DFT results

We ran transition-state theory on optB88-vdW//r2SCAN+rVV10 (no better than guessing on published processes) on the initial uptake of tricarbonyl(trimethylenemethane)ruthenium with no inhibitor on bare Ru(0001) versus hydroxylated monoclinic HfO2(-111), with 2.3 terminal OH and 2.3 bridging OH per nm² (precursor at 10 Pa) (remark: r2SCAN+rVV10 missed its lab check on sticking probabilities; first steps on ideal surfaces, not a film's selectivity; the limits are for a further step that takes 1 s or no time; this approach missed its lab check on selectivity; uptake on Ru(0001) may be too high) and found that its lower limit of log10 of the uptake rate on Ru(0001) over that on crystalline HfO2 (150 °C) is 4.4, its lower limit of log10 of the uptake rate on Ru(0001) over that on crystalline HfO2 (250 °C) is 4.7, its lower limit of log10 of the uptake rate on Ru(0001) over that on crystalline HfO2 (350 °C) is 5.0, its upper limit of log10 of the uptake rate on Ru(0001) over that on crystalline HfO2 (150 °C) is 11.0, its upper limit of log10 of the uptake rate on Ru(0001) over that on crystalline HfO2 (250 °C) is 10.5 and its upper limit of log10 of the uptake rate on Ru(0001) over that on crystalline HfO2 (350 °C) is 9.6.